Calculated properties

| compound | symmetry | system | theory | remark | result | observed |
|---|---|---|---|---|---|---|
| Cs2Au2TiTe4 | P42/mcm | - | r2SCAN+rVV10 | - | volume 34.0 Å³/atom | - |
| monoclinic Y2Hf3N6 | C2/m | - | HSE06 hybrid DFT | - | calculated least direct gap 2.01 eV; density 8.75 g/cm³; energy above competing phases 31 meV/atom | - |
| V4Ni2Pt3 | Immm | - | r2SCAN meta-GGA | - | net moment 0.00 μB/atom | - |
| CuCoO2 delafossite | - | - | r2SCAN+U | - | net moment 0.00 μB/atom | - |
| tetragonal Be3CrO6 | P-421m | - | r2SCAN+rVV10 | - | net moment 0.00 μB/atom | - |
| triclinic Bi4Nb4O15Cl2 | P-1 | - | r2SCAN+D4 | - | calculated band gap 2.76 eV | - |
| orthorhombic SnTe | Pnma | - | HSE06 hybrid DFT | - | calculated band gap 0.28 eV | SnTe (Fm-3m): band gap = 0.18 eV |
| tetragonal ZnGa2SnAs4 | I-42m | - | r2SCAN meta-GGA | - | net moment 0.00 μB/atom | - |
| rhombohedral Be3B13N15 | R3m | (0001) face | r2SCAN meta-GGA | may be polar | surface energy 2.76 J/m2 | - |
| tetragonal Fe4Ni5Al10 | I4/m | (110) face, spin polarisation off | DFT (PBEsol) | - | work function 4.39 eV | - |
| triclinic Ag2VO2(AsO4) | P-1 | - | HSE06 hybrid DFT | - | calculated band gap 2.89 eV | - |
| monoclinic Cu11O12 | C2/m | - | r2SCANh | - | calculated band gap 0.34 eV | - |
| triclinic NaV2O5 | P-1 | - | r2SCAN meta-GGA | - | largest atomic moment 0.45 μB; magnetisation 0.00 T; lead of parallel spins over the best other order -3.5 meV per magnetic atom | - |
| trigonal SnTe2 | P-3m1 | (01-11) face | rev-vdW-DF2 | - | surface energy 0.37 J/m2 | - |
| orthorhombic Pt6SnBi | Cmcm | - | r2SCAN meta-GGA | - | density 17.81 g/cm³; energy above competing phases 67 meV/atom; cohesive energy 5.15 eV/atom; states at Fermi level 0.55 per eV per atom | - |
| monoclinic ordered LaGe0.5Si0.5 | P21/m | (001) face | r2SCAN meta-GGA | - | surface energy 0.70 J/m2 | - |